A Mo-for-Sb substitution (site 2 of 2) in tetragonal La₈Sb₅Te in I-4 (1 in 10) was studied in DFT-r2SCAN, where its density of states N(E) averaged over approximately EF ± 0.4 eV equals 0.831 states/eV per atom.
A neutral W-on-Nb antisite defect (site 1 of 2) in tetragonal Nb₃W₄Mo in P4/mmm (32-atom cell) was studied in DFT-PBEsol, where its density of states N(E) averaged over approximately EF ± 0.4 eV equals 0.479 states/eV per atom.
Within SCAN+rVV10, tetragonal HfIrGa₅ in P4/mmm is found to have a density of states N(E) averaged over approximately EF ± 0.4 eV of 0.344 states/eV per atom.
Within rev-vdW-DF2, Si substituting for Pt (site 2 of 2) in D024 TiPt3 in P63/mmc (1 in 24) is found to have a density of states N(E) averaged over approximately EF ± 0.4 eV of 0.640 states/eV per atom.
Within DFT-PBEsol, a neutral interstitial B atom in monoclinic Pt₅Sn in C2/m (36-atom cell) is found to have a density of states N(E) averaged over approximately EF ± 0.4 eV of 0.706 states/eV per atom.
A neutral Ge vacancy (site 5 of 10) in Ge10Si5C in P1 (32-atom cell) was studied in DFT-HSE06, where its density of states N(E) averaged over approximately EF ± 0.4 eV equals 0.120 states/eV per atom.
A neutral missing Hf atom (site 2 of 3) in orthorhombic Hf₅In₃ in Cmmm (32-atom cell) was studied in DFT-r2SCAN, where its density of states N(E) averaged over approximately EF ± 0.4 eV equals 0.798 states/eV per atom.
triclinic GaSn₇Si₆Ge₁₀ in P1 (close pair) was studied in SOGGA (remark: doubtful), where its density of states N(E) averaged over approximately EF ± 0.4 eV equals 0.132 states/eV per atom.
tetragonal Zr₃ZnIn₂ in P4/mmm was studied in DFT (LDA), where its density of states N(E) averaged over approximately EF ± 0.4 eV equals 0.806 states/eV per atom.
Within DFT-r2SCAN, Hf2TaW3Sn2 in Cm is found to have a density of states N(E) averaged over approximately EF ± 0.4 eV of 0.513 states/eV per atom.
A Be-for-Pt substitution in A15 Nb₃Pt (1 in 8) was studied in HISS, where its density of states N(E) averaged over approximately EF ± 0.4 eV equals 0.645 states/eV per atom.
Within r2SCAN+rVV10, kotulskite (PdTe) in P6₃/mmc is found to have a density of states N(E) averaged over approximately EF ± 0.4 eV of 0.507 states/eV per atom.